At the r2SCAN+U level, ZnIn3V4O16 (P2/m) shows a net magnetic moment of 0.04 μB per atom.
According to r²SCAN, the (111) face of tetragonal AlNi2Si (P4/mmm) (ISPIN = 1) has a surface energy of 1.62 J/m².